Computed values

compound & symmetry & system & theory & remark & reciprocal of the direction-averaged inverse hole effective mass [m_0] \\
\hline
oxygen & C2/m, no. 12 & external pressure of 1.5 GPa & r²SCAN+D3(BJ) & doubtful & 1.597 \\